Compound  Symmetry  Functional  Bulk modulus B [GPa]
Ca2MgHg3O6  P63/mcm  r²SCAN  85
As1 P1 Se3  P21/c  r2SCAN+D4  16
Cu1 Sb3 Sn2  Cc  r2SCAN+rVV10  52
BiCu2SbS4  Pm  r2SCAN+D4  76